{"compound": "the aqueous cleavage of the Ta-O bond of TaO(OH)2-OTaO(OH)2 (a cluster model of Ta2O5) by F⁻", "system": "no further explicit waters, etchant at 1 mol/L, a path on which the metal first binds the new group", "method": "B3LYP-D4/C-PCM", "remark": "this method missed its lab check; the metal has fewer neighbors than in many solids, so may react far more easily than its film; the metal may hold too few waters; with so few waters the barrier may be far off; ωB97M-V's barriers on metals are below measured ones; forms with a further bridge, which can be much lower, were left out", "Gibbs energy rise at 25 °C (between the two points that set ωB97M-V's barrier) [kJ/mol]": 66.6}
{"compound": "the aqueous cleavage of the Si-N bond of Si(OH)3-NHSi(OH)3 (a cluster model of silicon nitride) by F⁻ with NH4⁺", "system": "3 further explicit waters, etchant at 1 mol/L, its parts already together, associative path", "method": "B3LYP-D4/C-PCM", "remark": "this method missed its lab check; ωB97M-V's Si-N barriers are far below those from measured etch rates", "Gibbs energy rise at 25 °C (between the two points that set ωB97M-V's barrier) [kJ/mol]": 53.3}
{"compound": "aqueous cleavage of the Si-N bond of Si(SiH3)2(NH2)-NHSiH3 (a cluster model of silicon-rich nitride) by water (helped by H3PO4)", "system": "microsolvated by 3 extra waters, 1 mol/L etchant, associative route", "method": "B3LYP-D4/C-PCM", "remark": "this method missed its lab check; probably overstates the barrier, as another protonated group would leave first; ωB97M-V's Si-N barriers are far below those from measured etch rates", "Gibbs energy rise at 25 °C (between the two points that set ωB97M-V's barrier) [kJ/mol]": 50.9}
{"compound": "Si–O bond cleavage by aqueous F⁻ in the low-k organosilicate cluster model Si(CH3)(OH)2-OSiH3", "system": "microsolvated by 2 extra waters, 1 mol/L etchant, associative route", "method": "B3LYP-D4/C-PCM", "remark": "this method missed its lab check", "Gibbs energy rise at 25 °C (between the two points that set ωB97M-V's barrier) [kJ/mol]": 65.7}
{"compound": "aqueous-phase scission of the silicon–oxygen bond in Si(OH)3-OSi(OH)3 (a molecular model for SiO2) by H3PO4", "system": "microsolvated with 1 extra H2O, 1 mol·L⁻¹ etchant, associative (via adduct)", "method": "B3LYP-D4/C-PCM", "remark": "this method missed its lab check", "Gibbs energy rise at 25 °C (between the two points that set ωB97M-V's barrier) [kJ/mol]": 89.7}
{"compound": "aqueous cleavage of the Si-Si bond of SiH(OSiH3)(SiH3)-SiH3 (a cluster model of silicon's native oxide) by HF with H3O⁺", "system": "1 M pre-complexed etchant, +3 explicit H2O, direct reaction, no adduct formed", "method": "B3LYP-D4/C-PCM", "remark": "this method missed its lab check", "Gibbs energy rise at 25 °C (between the two points that set ωB97M-V's barrier) [kJ/mol]": 148.2}
{"compound": "H3O⁺-assisted cleavage of the Ti–O bond by HF in water for the Ti(OH)F2-OTi(OH)3 cluster model of TiO2", "system": "explicit solvation by 3 extra waters, 1 molar etchant in preassociated form, bond from metal to entering group formed first", "method": "B3LYP-D4/C-PCM", "remark": "this method missed its lab check; the metal has fewer neighbors than in many solids, so may react far more easily than its film; the metal may hold too few waters; ωB97M-V's barriers on metals are below measured ones; forms with a further bridge, which can be much lower, were left out", "Gibbs energy rise at 25 °C (between the two points that set ωB97M-V's barrier) [kJ/mol]": 49.6}
{"compound": "HF-assisted peracetic acid oxidation of the Si–H bond in Si(SiH3)F2-H in water (Si cluster model)", "system": "3 extra explicit H2O, preassociated etchant at 1 mol/L, multistep oxidation", "method": "B3LYP-D4/C-PCM", "remark": "this method missed its lab check", "Gibbs energy rise at 25 °C (between the two points that set ωB97M-V's barrier) [kJ/mol]": 57.8}
{"compound": "aqueous cleavage of the Si-H bond of SiH(NH2)2-H (a cluster model of hydrogen-rich nitride or polysilazane) by F⁻", "system": "microsolvated by 3 extra waters, 1 mol/L etchant, associative route", "method": "B3LYP-D4/C-PCM", "remark": "this method missed its lab check", "Gibbs energy rise at 25 °C (between the two points that set ωB97M-V's barrier) [kJ/mol]": 89.0}
{"compound": "H3PO4-induced rupture of the Si-O linkage in the Si(CF3)(OH)2-OSiH3 cluster (a model of a low-k film or a silane monolayer) in aqueous solution", "system": "microsolvated by 3 extra waters, 1 mol/L etchant, associative route", "method": "B3LYP-D4/C-PCM", "remark": "this method missed its lab check", "Gibbs energy rise at 25 °C (between the two points that set ωB97M-V's barrier) [kJ/mol]": 49.2}
{"compound": "the aqueous cleavage of the Al-P bond of AlCl2(H2O)-PH2 (a cluster model of AlP) by OH⁻", "system": "3 further explicit waters, etchant at 1 mol/L, hydrolysis", "method": "B3LYP-D4/C-PCM", "remark": "this method missed its lab check; a lower path may exist; the metal has fewer neighbors than in many solids, so may react far more easily than its film; the metal may hold too few waters; ωB97M-V's barriers on metals are below measured ones", "Gibbs energy rise at 25 °C (between the two points that set ωB97M-V's barrier) [kJ/mol]": 61.7}
{"compound": "F⁻-induced Si-Ge bond rupture with NH4⁺ present in the Si(GeH3)3-GeH3 cluster model of SiGe in aqueous media", "system": "1 M pre-complexed etchant, +3 explicit H2O, associative route", "method": "B3LYP-D4/C-PCM", "remark": "this method missed its lab check; ωB97M-V's barriers for Ge and SiGe are far above those from measured etch rates", "Gibbs energy rise at 25 °C (between the two points that set ωB97M-V's barrier) [kJ/mol]": 135.5}
{"compound": "attack of OH⁻ in water that breaks the Si-Si bond (SiH2-SiH2) of cyclic SiH2(SiH2)4 (an a-Si cluster model)", "system": "microsolvated by 3 extra waters, 1 mol/L etchant, associative route", "method": "B3LYP-D4/C-PCM", "remark": "this method missed its lab check", "Gibbs energy rise at 25 °C (between the two points that set ωB97M-V's barrier) [kJ/mol]": 79.3}
{"compound": "aqueous-phase scission of the tin–oxygen bond in Sn(OH)3-OSn(OH)3 (a molecular model for SnO2) by H3PO4", "system": "no explicit water beyond the model, etchant concentration 1 mol·L⁻¹, initial binding of the new group at the metal", "method": "B3LYP-D4/C-PCM", "remark": "this method missed its lab check; the metal has fewer neighbors than in many solids, so may react far more easily than its film; the metal may hold too few waters; ωB97M-V's barriers on metals are below measured ones; forms with a further bridge, which can be much lower, were left out", "Gibbs energy rise at 25 °C (between the two points that set ωB97M-V's barrier) [kJ/mol]": 43.3}
{"compound": "wet-etch step in which aqueous F⁻ breaks the Si-O bond of the SiO2 cluster model SiF3-OSiH3", "system": "microsolvated by 3 extra waters, 1 mol/L etchant, associative route", "method": "B3LYP-D4/C-PCM", "remark": "this method missed its lab check", "Gibbs energy rise at 25 °C (between the two points that set ωB97M-V's barrier) [kJ/mol]": 33.6}
{"compound": "aqueous-phase scission of the aluminum–nitrogen bond in Al(OH)2(H2O)-NHAl(OH)2(H2O) (a molecular model for AlN) by HCl", "system": "1 M pre-complexed etchant, +3 explicit H2O, direct reaction, no adduct formed", "method": "B3LYP-D4/C-PCM", "remark": "this method missed its lab check; the metal has fewer neighbors than in many solids, so may react far more easily than its film; the metal may hold too few waters; ωB97M-V's barriers on metals are below measured ones; forms with a further bridge, which can be much lower, were left out", "Gibbs energy rise at 25 °C (between the two points that set ωB97M-V's barrier) [kJ/mol]": 58.0}